formula	space group	theory	mass density [g cm⁻³]	decomposition energy (negative if stable) [meV atom⁻¹]	cohesive energy (E_coh) [eV/atom]
Tl2MnSnTe4	No. 121	r2SCAN+rVV10	7.03	-13	3.07